DFT results

Formula & Symmetry & Theory & Remark & Result \\
\hline
In3GaAs3Sb & P1 & r2SCAN & - & a-axis length 4.312 Å; b-axis length 7.491 Å; unit-cell edge length c 7.516 Å \\
CdBe$_{2}$Se$_{3}$ & Cc & PET-OMAD-S (machine-learned potential) & - & θ$_{D}$ from the mean sound velocity 312.2 K \\
Na3VF6 & P21/c & HSE06 & doubtful & calculated largest eigenvalue gap in the neighborhood of the Fermi level 3.714 eV \\
Cu$_{2}$PdSiTe$_{4}$ & I-42m & r2SCAN & - & density of electronic states g(E) within roughly 0.4 eV on either side of the Fermi level 0.522 states/eV per atom \\